Q: What does DFT (PBEsol) give for Sc3BN4 (Pm) (at 3 GPa)?
A: The first-shell B bond distance (max.) is 1.510 angstrom and the relative change in volume ΔV/V0 is -2.437 %.

Q: What does rev-vdW-DF2 give for AlBP2 (C2/m) (ε_[010] = +2%, uniaxial)?
A: The first-shell B bond distance (max.) is 2.129 angstrom and the mean transverse strain ε_trans is -0.309 %.

Q: What does DFT (PBE) give for B5N2P3 (Imm2) ((010) in-plane biaxial strain of +3%)?
A: The first-shell B bond distance (max.) is 1.960 angstrom and the out-of-plane strain normal to (010) is -0.725 %.

Q: What does rev-vdW-DF2 give for Al3B5N8 (Pmm2) (at 1.5 GPa)?
A: The first-shell B bond distance (max.) is 1.606 angstrom and the relative change in volume ΔV/V0 is -3.742 %.